DFT results

Cs2YScTe4 [P-3m1] by r2SCAN => electron band mass 0.66 m0